DFT results

Calculations on Ta on Mo's site beside O on S's site in free-standing monolayer 2H-MoS2 with r²SCAN+rVV10 (remark: not checked against measurements) yield an association energy (positive if bound) for neutral pair from neutral constituents of 0.37 eV.